Calculated properties

amorphous mixed oxide of indium, gallium and zinc in the atomic proportions 10:1:1, O atom (bonded to 2 In, 1 Ga and 1 Zn; to 2 In and 1 Ga without the defect; 2.00 Å from the defect) at interstitial H (charge -1; as a hydroxyl; nearest metals Ga at 2.4 Å, In at 2.4 Å, Zn at 2.6 Å, In at 2.8 Å and In at 3.1 Å) by LAK on r2SCAN geometries (remark: such values missed their lab check; a learned potential made the glass; metals trap two of the electrons, and in HSE06 such forms are almost never as stable as charge +1; includes a lasting rearrangement of the glass) => ¹⁷O quadrupolar coupling constant C_Q 2.83 MHz
amorphous mixed oxide of indium, gallium and zinc in the atomic proportions 1:1:2, O atom (bonded to 1 In, 1 Ga and 1 Zn at 1.82 to 2.29 Å), defect-free, melt-quenched sample 4 by LAK on r2SCAN geometries (remark: such values missed their lab check; a learned potential made the glass) => ¹⁷O quadrupolar coupling constant C_Q 5.04 MHz
amorphous In-Ga-Zn oxide (In:Ga:Zn = 1:3:6), O atom (bonded to 1 In, 1 Ga and 2 Zn; 2.71 Å from the defect) at an O vacancy (charge +2; the missing O was bonded to 1 In and 2 Zn; nearest metals In at 2.1 Å, Zn at 2.3 Å, Zn at 3.0 Å, Ga at 3.3 Å and Zn at 3.4 Å) by r²SCAN (remark: such values missed their lab check; a learned potential made the glass; the sign means little, as η is near 1) => ¹⁷O quadrupolar coupling constant C_Q -2.20 MHz, quadrupole asymmetry parameter η 0.94
InGaZnO4 quenched into the amorphous state at 270 K ps⁻¹, O atom (bonded to 1 In, 1 Ga and 1 Zn; 2.46 Å from the defect) at an O vacancy (charge +2; the missing O was bonded to 1 In, 1 Ga and 1 Zn; nearest metals Zn at 1.7 Å, In at 2.1 Å, Ga at 2.9 Å, Zn at 3.2 Å and Zn at 3.5 Å) by r²SCAN (remark: such values missed their lab check; a learned potential made the glass; includes a lasting rearrangement of the glass) => ¹⁷O quadrupolar coupling constant C_Q 5.58 MHz, quadrupole asymmetry parameter η 0.28
amorphous mixed oxide of indium, gallium and zinc in the atomic proportions 4:2:3, O atom (bonded to 1 In, 1 Ga and 2 Zn at 1.92 to 2.10 Å), defect-free, melt-quenched sample 5 by HSE06 on r2SCAN geometries (remark: such values missed their lab check; a learned potential made the glass; the sign means little, as η is near 1) => ¹⁷O quadrupolar coupling constant C_Q -1.53 MHz
amorphous In-Ga-Zn oxide (In:Ga:Zn = 3:1:2), O atom (bonded to 2 In and 1 Ga; 3.37 Å from the defect) at interstitial H (charge -1; as a hydroxyl; nearest metals In at 2.4 Å, In at 2.5 Å, Ga at 2.6 Å, Zn at 2.7 Å and Zn at 2.8 Å) by LAK on r2SCAN geometries (remark: such values missed their lab check; a learned potential made the glass; metals trap two of the electrons, and in HSE06 such forms are almost never as stable as charge +1) => ¹⁷O quadrupolar coupling constant C_Q 3.97 MHz
amorphous mixed oxide of indium, gallium and zinc in the atomic proportions 1:2:1, O atom (bonded to 3 In; 2.39 Å from the defect) at interstitial H (charge -1; as H on metal; nearest metals Ga at 1.7 Å, In at 2.1 Å, In at 2.4 Å, Zn at 2.8 Å and In at 3.0 Å) by HSE06 on r2SCAN geometries (remark: such values missed their lab check; a learned potential made the glass; usually not the lowest form at this charge; includes a lasting rearrangement of the glass) => ¹⁷O quadrupolar coupling constant C_Q 6.50 MHz
In-Ga-O in the amorphous phase (In:Ga at. ratio 3:1), O atom (bonded to 3 In at 2.02 to 2.18 Å), defect-free, melt-quenched sample 1 by r²SCAN (remark: such values missed their lab check; a learned potential made the glass) => ¹⁷O quadrupolar coupling constant C_Q 4.58 MHz, quadrupole asymmetry parameter η 0.29
In2O3 (amorphous), O atom (bonded to 3 In; 3.12 Å from the defect) at an O vacancy (charge 0; the missing O was bonded to 3 In; nearest metals In at 1.9 Å, In at 2.4 Å, In at 3.1 Å, In at 3.7 Å and In at 3.8 Å) by LAK on r2SCAN geometries (remark: such values missed their lab check; a learned potential made the glass; the structure isn't a minimum in HSE06; it may ionize in a larger cell; includes a lasting rearrangement of the glass) => ¹⁷O quadrupolar coupling constant C_Q 4.02 MHz
Ga2O3 (amorphous), O atom (bonded to 3 Ga at 1.84 to 1.90 Å), defect-free, melt-quenched sample 3 by r2SCAN with semicore states (remark: such values missed their lab check; a learned potential made the glass) => ¹⁷O quadrupolar coupling constant C_Q 5.31 MHz
amorphous mixed oxide of indium, gallium and zinc in the atomic proportions 5:1:3, O atom (bonded to 2 In and 2 Zn; 2.88 Å from the defect) at an O vacancy holding one H (charge -1; as H on metal; the missing O was bonded to 1 Ga and 2 Zn; nearest metals In at 1.6 Å, In at 1.8 Å, Zn at 1.9 Å, Zn at 3.5 Å and In at 3.6 Å) by LAK on r2SCAN geometries (remark: such values missed their lab check; a learned potential made the glass; it may ionize in a larger cell; metals trap two of the electrons, and in HSE06 such forms are almost never as stable as charge +1) => ¹⁷O quadrupolar coupling constant C_Q 1.80 MHz
amorphous In-Ga-Zn oxide (In:Ga:Zn = 1:1:4), O atom (bonded to 4 Zn; 3.08 Å from the defect) at interstitial H (charge +1; as a hydroxyl; nearest metals Zn at 2.3 Å, Ga at 2.4 Å, Ga at 2.7 Å, Zn at 2.8 Å and Zn at 3.2 Å) by r²SCAN (remark: such values missed their lab check; a learned potential made the glass; includes a lasting rearrangement of the glass) => ¹⁷O quadrupolar coupling constant C_Q -2.62 MHz, quadrupole asymmetry parameter η 0.77